Calculated properties

When tellurium disulfide (space group Ama2) (non-spin-polarized) is calculated with r2SCAN+rVV10, the density ρ is 3.55 g cm⁻³ and the E_coh per atom is 2.81 eV atom⁻¹.